Crystal & Space group & System & Functional & Remark & Result \\
\hline
activated complex through which GeH$_{3}$Cl and SiH$_{4}$ exchange ligands in the gas phase to form GeH$_{4}$ and SiH$_{3}$Cl & - & on the singlet surface & ωB97X-D3(BJ) & - & magnitude of the imaginary frequency 327 cm-1; Ge-Si distance (additional bond between the two reactants) 2.96 Å; Ge-Si Mayer bond order (additional bond between the two reactants) 0.20; total Hirshfeld charge on the first reactant's atoms -0.04 e \\
bixbyite In$_{2}$O$_{3}$ & Ia$\bar{3}$ & interstitial N atom (N$_{i}$), net magnetization 0 μB (q = +3), 1 μB (q = +2) & HISS & - & mass-weighted displacement ΔQ between the charge states (+3/+2) 4.30 amu^½ Å; largest displacement of an atom between the charge states (+3/+2) 0.60 Å \\
hydroxylated monoclinic HfO2(-111), with 2.3 terminal OH and 2.3 bridging OH per nm² & - & band of the Hf-O stretch of OH bonded to Hf (one mode per cell) at the reacting site before the step O-H* + SiH3(NSi2H6) → O-SiH3* + disilazane, 1.3 nm² cell & r2SCAN+rVV10 & such values missed their lab check in r2SCAN+rVV10; less sure, as it couples to atoms that were held & harmonic wavenumber 540 cm-1 \\
Σ5 (310)[001] symmetric tilt CSL boundary in L1₂ Al$_{3}$Sc with Al substituted by Mg & - & 1 solute atom per 1.06 nm² & r2SCAN meta-GGA & not checked against measurements & Rice-Wang change in the work of separation per solute atom (negative if embrittling) (solute at its most stable site on either fracture surface) -0.23 eV; change in the work of separation per area (solute at its most stable site on either fracture surface) -0.03 J/m²; free-surface segregation energy from a substitutional site in bulk Al3Sc (negative if bound) (solute at its most stable site on either fracture surface) -0.57 eV \\
amorphous indium gallium zinc oxide with an atomic ratio of In:Ga:Zn = 2:1:2 & - & In atom (bonded to 5 O at 2.06 to 2.23 Å), defect-free quenched configuration #6 & r2SCAN meta-GGA & such values missed their lab check, which had only other elements; a learned potential made the glass & quadrupole coupling C_Q of ¹¹⁵In -253 MHz; field-gradient asymmetry η 0.51 \\
amorphous In-Ga-Zn oxide (In:Ga:Zn = 1:3:6) & - & O atom (bonded to 1 Ga and 2 Zn; 3.67 Å from the defect) at an O vacancy holding one H (charge -1; as H on metal; the missing O was bonded to 2 Ga and 2 Zn; nearest metals Zn at 1.8 Å, Zn at 2.2 Å, Ga at 2.7 Å, Ga at 3.1 Å and Ga at 3.4 Å) & r2SCAN meta-GGA & such values missed their lab check; a learned potential made the glass; it may ionize in a larger cell; metals trap two of the electrons, and in HSE06 such forms are almost never as stable as charge +1 & quadrupole coupling C_Q of ¹⁷O 4.44 MHz; field-gradient asymmetry η 0.74 \\
8-formula-unit perovskite BaZrO$_{3}$ cell containing 2 Ga in place of Zr and 1 vacant O site & - & lowest-energy supercell configuration found, free of stress, orthorhombic Amm2, pseudocubic cell edges a ≤ b ≤ c & DFT-LDA & not checked against measurements & lattice constant a 4.081 Å; lattice constant b 4.081 Å; lattice constant c 4.136 Å; volume per formula unit 68.88 Å³; mean bond angle at the anions that join octahedra 169.2 degrees; largest deviation of a cell angle from 90° 0.1 degrees \\
ZnInGaO$_{4}$ & R3m & B substitutional on Ga (BGa), ordered structure, neutral charge state & r2SCAN + T-matrix & not checked against measurements; the real, disordered material conducts heat much less well & lowest resonant phonon-scattering frequency (sharp or broad, from the scattering phase shifts) 4.0 THz \\
transition state of the gas-phase protolysis Pt(CH3)2CpI + HI → Pt(CH3)CpI2 + CH4 & - & singlet pathway, elementary step 1 of 2 & ωB97X-D3(BJ) & - & magnitude of the imaginary frequency 980 cm-1; Pt-H distance (additional bond between the two reactants) 1.93 Å; Pt-H Mayer bond order (additional bond between the two reactants) 0.15; total Hirshfeld charge on the first reactant's atoms 0.42 e \\
the aqueous cleavage of the Si-N bond of SiH3-NHSiH3 (a cluster model of hydrogen-rich nitride or polysilazane) by H3PO4 & - & 3 further explicit waters, etchant at 1 mol/L, associative path & ωB97M-V/SMD//B3LYP-D4 & this method missed its lab check; rough, as its top isn't a saddle; ωB97M-V's Si-N barriers are far below those from measured etch rates & gas-phase electronic part of the Gibbs energy barrier at 25 °C -31.2 kJ/mol; continuum solvation part of the Gibbs energy barrier at 25 °C 10.4 kJ/mol; zero-point part of the Gibbs energy barrier at 25 °C 17.1 kJ/mol; thermal enthalpy part of the Gibbs energy barrier at 25 °C -4.5 kJ/mol; entropic (-TΔS) part of the Gibbs energy barrier at 25 °C 62.2 kJ/mol \\
amorphous indium gallium zinc oxide with an atomic ratio of In:Ga:Zn = 5:1:3 & - & H atom (of a hydroxyl; nearest O at 0.977 and 2.06 Å; its O has Zn at 2.10 Å (which has 5 O), In at 2.16 Å (6 O), In at 2.23 Å (5 O)) at interstitial H (charge +1; as a hydroxyl; nearest metals Zn at 2.4 Å, Zn at 2.5 Å, Zn at 2.5 Å, In at 2.6 Å and In at 2.7 Å) & r2SCAN meta-GGA & such values missed their lab check, which had only other elements; a learned potential made the glass; the structure isn't a minimum in HSE06; includes a lasting rearrangement of the glass & quadrupole coupling C_Q of ²H 0.261 MHz; field-gradient asymmetry η 0.02 \\
(10$\bar{1}$0)-plane 180° domain wall of wz-AgI & - & IDB* model of the zigzag inversion domain boundary, ε$_{11}$ = ε$_{22}$ = +3% (3 = polar axis) & DFT (PBEsol) & not checked against measurements; the functionals may have ended in unlike forms of the wall & wall energy 33.2 mJ/m² \\
Mo3Al & Pm-3n & free-standing 1.42 nm thick (100) film, 11 atomic layers, both faces Al/Mo-terminated, 300 K, current along the more conductive in-plane <100> axis & PBEsol on rescaled r2SCAN geometries & not checked against measurements & ballistic conductance per width (Fermi level shifted by -0.2 eV) 9.59 G₀/nm; ballistic conductance per width (Fermi level shifted by -0.1 eV) 10.1 G₀/nm; ballistic conductance per width (Fermi level shifted by +0.1 eV) 10.3 G₀/nm; ballistic conductance per width (Fermi level shifted by +0.2 eV) 11.3 G₀/nm \\
unpassivated germanium (100) in the p(2×2) tilted-dimer structure & - & Cl atom (bonded to Ge of the surface) of the adsorbed product of the step TiCl4 → TiCl3* + Cl*, adsorbed at an areal density of 0.78/nm² & PBEsol ΔSCF on r2SCAN+rVV10 geometries & not checked against measurements; the product may have lower forms & core-level Cl 2p3/2 binding-energy shift (relative to Cl bonded to Ti in gaseous TiCl4) -3.06 eV \\
clean α-Al$_{2}$O$_{3}$(1$\bar{1}$02) surface & - & etch step CF3I(g) → CF3 (on 1 Al and 1 O) + I (on 2 Al) (CF3I breaking its C-I bond), 1.22 nm² supercell & rev-vdW-DF2//r2SCAN+rVV10 & not checked against measurements & adsorption energy before reaction (negative if bound) -0.63 eV; reaction energy (from the separated reactants to the product) -1.75 eV \\
free-standing wurtzite (P6_3mc) ZnO(0001) slab with 10 cation layers & - & 2×2 surface unit cell, area 36 Å², 2 F⁻ added to the positively charged face and an equal number of H⁺ to the negatively charged face & r2SCAN+rVV10 & not checked against measurements; sensitive to the arrangement of H & vacuum level at the polarization's positive face minus that at its negative face 2.48 eV \\
a-In-Zn-O (cation ratio In:Zn = 2:1) & - & O atom (bonded to 2 In and 1 Zn; to 2 In and 2 Zn without the defect; 2.38 Å from the defect) at an O vacancy (charge 0; the missing O was bonded to 3 In and 1 Zn; nearest metals In at 1.6 Å, Zn at 1.8 Å, In at 2.0 Å, In at 2.9 Å and In at 3.7 Å) & r2SCAN meta-GGA & such values missed their lab check; a learned potential made the glass; includes a lasting rearrangement of the glass & quadrupole coupling C_Q of ¹⁷O 4.25 MHz; field-gradient asymmetry η 0.66 \\
W substituting for Ti at the coherent interface of C54 TiSi2(001) with O-terminated α-quartz SiO2(0001) & - & one solute atom per 0.59 nm², matched at 1:1 surface cells, rotated by 0.1°, SiO2 strained by -2.9% and -3.4%, with a the shortest axis and c the longest & r2SCAN meta-GGA & not checked against measurements; an idealized interface, with no sites tried inside the SiO2; the host has moments that may be an artifact; the conductor would break within itself first; the fracture surfaces are metastable; the bare oxygen-rich face may have a lower form & free-surface segregation energy from a substitutional site in bulk TiSi2 (negative if bound) (solute on the TiSi2 fracture surface) 0.00 eV \\
AlH$_{2}$(CH$_{3}$) adsorbate on Al/Cu-terminated η2-CuAl(001) slab (axes b < c < a) & - & - & r2SCAN+rVV10//rev-vdW-DF2 & the same calculation in rev-vdW-DF2 missed its lab check & adsorption energy (negative if bound) -2.47 eV; formation energy (against Al(s), CH4(g) and H2(g)) -0.72 eV \\
homolysis of the SbCl$_{2}$(thf)–Cl bond in gas-phase SbCl$_{3}$(thf) & - & thf: tetrahydrofuran & ωB97M-V//ωB97X-D3(BJ) & not checked against measurements & bond dissociation energy at 0 K 3.43 eV \\
isolated Co adatom on strained Rh(111) (in-plane ε$_{xx}$ = ε$_{yy}$ = −3%) & - & - & transition-state theory on RPBE with PBEsol's prefactor & not checked against measurements & rate per path of hopping in the easiest direction (25 °C) 1.9e+10 s⁻¹; rate per path of hopping in the easiest direction (100 °C) 5e+10 s⁻¹ \\
AlN & - & Ga substitutional on Al neighboring a Ge substitutional on Al (GaAl–GeAl), charge 0, spin 1/2, about Cs symmetry, nucleus: Al with 4 N at 1.89 to 1.91 Å, 2.93 Å from the atom with the most spin, mean of 2 alike & r2SCAN on HSE06 geometries & this charge is never the stable one & quadrupole coupling eQVzz/h of ²⁷Al -1.71 MHz; net spin on the atom (in its Voronoi cell) 0.026 electrons \\
4H-SiC & - & C-on-Si antisite defect neighboring a vanadium substitutional on Si, 4H polytype, charge 0, spin 1/2, on the quasi-cubic site of Si and the quasi-cubic site of Si, about C1 symmetry, nucleus: Si with 4 C at 1.87 to 1.89 Å, 3.15 Å from the atom with the most spin & DD-PBE0 on HSE06 geometries & - & net spin on the atom (in its Voronoi cell) 0.009 electrons \\
rhombohedral LaAlO$_{3}$ & - & N substitutional on O neighboring an O vacancy defect (NO–VO), ground-state structure at each charge state q & DD-r2SCAN & rough, as the host's stress is far from linear; not checked against measurements & lowest principal value of the elastic dipole (positive if it expands the crystal) (charge +1, Fermi level at the valence band top) -3.5 eV; middle principal value of the elastic dipole (positive if it expands the crystal) (charge +1, Fermi level at the valence band top) 4.1 eV; highest principal value of the elastic dipole (positive if it expands the crystal) (charge +1, Fermi level at the valence band top) 5.4 eV \\
GaN & - & B substitutional on Ga neighboring a B substitutional on Ga (BGa–BGa), charge +1, C1 symmetry, local vibrational mode: the 3rd highest of 13 found about its light atoms, mostly of atoms other than the defect's B and B & r2SCAN meta-GGA & further local modes may be missing & share of the mode's kinetic energy (on an N 1.53 Å from the defect's B) 0.28; share of the mode's kinetic energy (on an N 1.52 Å from the defect's B, the higher in share of 2 such) 0.27; share of the mode's kinetic energy (on an N 1.52 Å from the defect's B, the lower in share of 2 such) 0.25; share of the mode's kinetic energy (on the defect's B with the longer distance to its nearest N) 0.09 \\
the product complex of the gas-phase protolysis Ru(MeCp)2 + HCl → Ru(MeCp)Cl + MeCpH & - & singlet; MeCpH: 1-methylcyclopentadiene & ωB97X-D3(BJ) & - & Ru-C distance (bond that the reaction breaks) 2.12 Å; Ru-C Mayer bond order (bond that the reaction breaks) 2.33; H-Cl distance (bond that the reaction breaks) 2.45 Å; H-Cl Mayer bond order (bond that the reaction breaks) 0.00; Ru-Cl distance (bond that the reaction forms) 2.41 Å; Ru-Cl Mayer bond order (bond that the reaction forms) 0.76 \\
the gas-phase protolysis SiH(CH3)3 + PH3 → CH3SiH(CH3)PH2 + CH4 & - & - & PW6B95-D3(BJ)//ωB97X-D3(BJ) & the same calculation in ωB97M-V missed its lab check on activation energies & activation enthalpy at 298 K (from separated reactants, singlet path) 268.5 kJ/mol \\
freestanding rutile-type TiO$_{2}$ (P42/mnm) nanosheet with (110) faces and a thickness of 6 cation layers & - & 2×1 supercell, non-passivated, 2 Ga_Ti and 1 V_O in each 38 Å² cell, dopants placed in the interior (middle) layers & r2SCAN+rVV10 & not checked against measurements & mean effective coordination number of Ga 4.8; mean bond length of Ga 1.897 Å; mean Bader charge of Ga 1.96 e; shortest distance from Ga to Ga 2.65 Å; shortest distance from Ga to O vacancy 2.19 Å; mean change in the bond vectors far from the dopants 0.02 Å \\
hexagonal La2O3 & P-3m1 & Zr on La's site next to interstitial O, charge +2, spin 1/2, about C1 symmetry & PBEsol on HSE06 geometries & - & net spin on all the La atoms 0.00 electrons; net spin on all the O atoms 1.01 electrons; net spin on all the Zr atoms -0.01 electrons \\
Ta5N6 & P63/mcm & V migration by the interstitial mechanism & r2SCAN meta-GGA & not checked against measurements; the ideal crystal is unstable in this method; a lower path may be missing; may be a little too low, as the path may rely on the cell's periodic images & migration barrier (within the (001) plane) 3.96 eV; upper bound on the migration barrier (in all three dimensions) 7.09 eV; solution energy at the highest saddle (against bulk V) 4.62 eV \\
HF-induced splitting of AlF$_{2}$(H$_{2}$O)-NHAl(OH)$_{2}$(H$_{2}$O) (AlN model cluster) at its Al–N bond under aqueous conditions & - & 3 extra explicit H2O, [etchant] = 1 M, incoming ligand coordinates to the metal first & LC-ωPBE-D3(BJ)/SMD//B3LYP-D4 & this method missed its lab check; the change with temperature is unreliable; the metal has fewer neighbors than in many solids, so may react far more easily than its film; the metal may hold too few waters; ωB97M-V's barriers on metals are below measured ones; forms with a further bridge, which can be much lower, were left out & log10 of the Eyring rate per bond in s⁻¹ (80 °C, 1 mol/L of etchant) 5.8 \\
gaseous CrO2(NH2)2 & - & name: diamidodioxochromium & G0W0@ωB97X-D3(BJ)//ωB97X-D3(BJ) & not checked against measurements; a structure keeps a stray imaginary mode & binding energy of occupied level 1 (counted from the highest, with levels of like energy grouped) 9.5 eV; binding energy of occupied level 2 (counted from the highest, with levels of like energy grouped) 11.3 eV; binding energy of occupied level 3 (counted from the highest, with levels of like energy grouped) 11.4 eV; binding energy of occupied level 4 (counted from the highest, with levels of like energy grouped) 12.5 eV; binding energy of occupied level 5 (counted from the highest, with levels of like energy grouped) 13.3 eV; binding energy of occupied level 6 (counted from the highest, with levels of like energy grouped) 13.9 eV \\